MACE-MPA-0 (machine-learned potential) gives the neutral Al_In defect in ordered GaAl₀.₅In₀.₅O₃ (space group No. 146) (pure-element reservoirs, 40-atom supercell) a formation enthalpy of -3.35 eV.